{"formula": "I-transfer step from adsorbed SiI3 to the Mo(110) surface, SiI3* → SiI2* + I*", "xc": "r2SCAN+rVV10//rev-vdW-DF2", "remark": "the same calculation in rev-vdW-DF2 missed its lab check; a reactant or product has no intact minimum; further bonds break past the saddle", "activation barrier from the adsorbed reactant [eV]": 0.02}
{"formula": "H-transfer step from adsorbed CCOH to the Ru(10-11) surface, CCOH* → CCO* + H*", "xc": "optB88-vdW//rev-vdW-DF2", "remark": "the same calculation in rev-vdW-DF2 missed its lab check", "activation barrier from the adsorbed reactant [eV]": 1.07}